Calculated properties

With HSE06, we obtain for a Ga dangling bond (two Sb and one O neighbours) near the interface of Al₂O₃ on Ga-terminated GaSb(001) (0.2 Å into the GaSb from interface 1, the upper cation-terminated (001) face of GaSb against Al2O3, total charge 0, reaction: Ga• + HF → Ga-F + H) (remark: one path at one site in one model; the released atom ends up bonded, not free; an end point may not be fully relaxed; the products have a lower arrangement; not checked against measurements) an energy of the final state with respect to the neutral dangling bond plus free HF of -0.16 eV.